| formula | symmetry | functional | remark | V/N [A^3/atom] |
|---|---|---|---|---|
| trigonal Zr3S5Se | No. 156 | PBE+D3(BJ) | doubtful | 22 |